Simulation summary

At the CCSD(T)//ωB97X-D3(BJ) level, gaseous ZnMe(nBu) (name: butyl(methyl)zinc) (remark: not checked against measurements) shows an adiabatic IE of 8.37 eV.